{"formula": "CuCsTe", "sg": "#187", "xc": "CAM-B3LYP", "computed min. direct gap [eV]": 4.133}
{"formula": "ordered Mg0.75Zn0.25O", "sg": "#187", "xc": "vdW-DF-cx", "computed min. direct gap [eV]": 2.756}
{"formula": "Al3As2Sb", "sg": "Pmn21", "xc": "GGA-PBEsol", "computed min. direct gap [eV]": 0.611}
{"formula": "Be2SbN3", "sg": "#36", "xc": "DD-RSH-CAM", "computed min. direct gap [eV]": 3.569}
{"formula": "lanthanum yttrium oxide", "sg": "#164", "case": "5 GPa", "xc": "LDA (VWN)", "computed min. direct gap [eV]": 3.823}
{"formula": "hafnium monosulfide", "sg": "#186", "xc": "MS1", "remark": "doubtful: the gap is so narrow that the bands may be crossed or inverted", "computed min. direct gap [eV]": 0.221}
{"formula": "wurtzite AlSb", "sg": "P63mc", "case": "-2.25% biaxial strain in the (0001) plane, other dimensions held", "xc": "TASK", "computed min. direct gap [eV]": 2.466, "experiment": "unstrained AlSb (phase not stated): smallest direct gap = 2.3 eV (298 K, at zone centre)"}
{"formula": "In2Ga2AsP2Sb", "sg": "P2", "case": "at 1.5 GPa", "xc": "HSEsol", "computed min. direct gap [eV]": 0.590}